HSE06 run on Sr5Te2S3 (R-3m) finished: calculated direct gap Eg^dir = 2.83 eV, calculated SOC-corrected band gap = 1.75 eV
HSE06 run on LaLuSe3 (Pnma) finished: calculated direct gap Eg^dir = 1.20 eV, calculated SOC-corrected band gap = 1.08 eV
HSE06 run on CsGaTe2 (C2/c) finished: calculated direct gap Eg^dir = 2.45 eV, calculated SOC-corrected band gap = 2.07 eV
HSE06 run on Mg3NF3 (Pm-3m) finished: calculated direct gap Eg^dir = 5.41 eV